First-principles data

a-InGaZnO4 (low density, 4.75 g/cc), interstitial H (charge 0; as H on metal; nearest metals Zn at 1.7 Å, Ga at 2.0 Å, Zn at 3.3 Å, Zn at 3.7 Å and In at 3.7 Å) by LAK on r²SCAN geometries (remark: not checked against measurements; a learned potential made the glass; the structure isn't a minimum in HSE06; this form is never the stable one in HSE06) -> second-moment width √M_2 of the full In, Ga and H ESR hyperfine envelope 14.4 mT, rms width of the whole ESR spectrum from In, Ga and H hyperfine coupling with the dominant nucleus omitted 11.5 mT, spin-density participation ratio normalised to a cell of about 170 atoms 0.041